Simulation summary

crystal, space group, case, theory, result
V3Cr, "Fm-3m, No. 225", "Ta at the vanadium position (next to 4 Cr and 4 V), substituted fraction x = 1/24", r²SCAN, a-axis lattice constant 5.902 Å; average bond length at the dopant site (8 nearest neighbors) 2.616 Å; lattice volume change on a per-atom basis 1.302 %
Ta2WMo2, C2/m, "(100) surface, 19.6 Å film", PBE, DOS within ~0.2 eV of EF 0.669 states/eV per atom